Simulation summary

[HSE06 on r²SCAN geometries] non-crystalline In-Zn oxide of metal composition In:Zn = 2:1, O atom (bonded to 4 In; 3.50 Å from the defect) at interstitial H (charge -1; as H on metal; nearest metals In at 1.9 Å, In at 2.0 Å, Zn at 2.5 Å, Zn at 2.8 Å and In at 3.0 Å) (remark: such values missed their lab check; a learned potential made the glass; usually not the lowest form at this charge): nuclear quadrupole coupling constant C_Q of ¹⁷O = 1.39 MHz
[DFT-r2SCAN] amorphous In-Ga-Zn oxide (In:Ga:Zn = 1:2:1), O atom (bonded to 1 In, 1 Ga and 2 Zn; 3.02 Å from the defect) at interstitial H (charge +1; as a hydroxyl; nearest metals In at 2.6 Å, Zn at 2.7 Å, In at 2.8 Å, Zn at 2.9 Å and In at 3.0 Å) (remark: such values missed their lab check; a learned potential made the glass): nuclear quadrupole coupling constant C_Q of ¹⁷O = 3.47 MHz, electric field gradient asymmetry parameter = 0.27
[DFT-r2SCAN] non-crystalline In-Zn oxide of metal composition In:Zn = 1:1, O atom (bonded to 4 In; to 3 In without the defect; 3.46 Å from the defect) at interstitial H (charge +1; as a hydroxyl; nearest metals Zn at 2.5 Å, Zn at 2.6 Å, Zn at 2.6 Å, In at 2.6 Å and In at 2.8 Å) (remark: such values missed their lab check; a learned potential made the glass): nuclear quadrupole coupling constant C_Q of ¹⁷O = -2.43 MHz, electric field gradient asymmetry parameter = 0.39
[HSE06 on r²SCAN geometries] non-crystalline Ga-Zn oxide of metal composition Ga:Zn = 2:1, O atom (bonded to 2 Ga; 2.69 Å from the defect) at an O vacancy with one H 2.8 Å away (charge -1; as H on metal; the missing O was bonded to 2 Ga and 1 Zn; the metals nearest to the vacant site are Ga at 1.5 Å, Ga at 1.5 Å, Zn at 2.6 Å, Ga at 3.5 Å and Zn at 3.5 Å) (remark: such values missed their lab check; a learned potential made the glass; metals trap two of the electrons; the sign means little, as η is near 1): nuclear quadrupole coupling constant C_Q of ¹⁷O = -5.41 MHz